When the CdS$_{0.25}$Se$_{0.75}$/cadmium sulfide heterojunction, (001) orientation, at the in-plane lattice constant of CdS is calculated with HSE06+SOC, the ΔE$_{c}$ (CdS relative to CdS$_{0.25}$Se$_{0.75}$) is 0.112 eV, the ΔE$_{v}$ (CdS$_{0.25}$Se$_{0.75}$ relative to CdS) is 0.542 eV, the calculated energy gap of CdS$_{0.25}$Se$_{0.75}$ is 1.45 eV and the calculated energy gap of CdS is 2.11 eV.
We ran HSE06+SOC on the In$_{0.5}$Ga$_{0.5}$P/In$_{0.625}$Al$_{0.125}$Ga$_{0.25}$As$_{0.125}$P$_{0.875}$ heterojunction, (001) orientation, at the in-plane lattice constant of GaAs and found that its ΔE$_{c}$ (In$_{0.625}$Al$_{0.125}$Ga$_{0.25}$As$_{0.125}$P$_{0.875}$ relative to In$_{0.5}$Ga$_{0.5}$P) is -0.106 eV, its ΔE$_{v}$ (In$_{0.5}$Ga$_{0.5}$P relative to In$_{0.625}$Al$_{0.125}$Ga$_{0.25}$As$_{0.125}$P$_{0.875}$) is -0.0861 eV, its calculated energy gap of In$_{0.5}$Ga$_{0.5}$P is 1.94 eV and its calculated energy gap of In$_{0.625}$Al$_{0.125}$Ga$_{0.25}$As$_{0.125}$P$_{0.875}$ is 1.75 eV.